First-principles data

r2SCAN0 run on orthorhombic WMoSTe3 (#44) finished: calculated bandgap energy = 1.3 eV
GW (G₀W₀@PBEsol) run on trigonal Sc2InGaO6 (#164) finished: calculated bandgap energy = 3.2 eV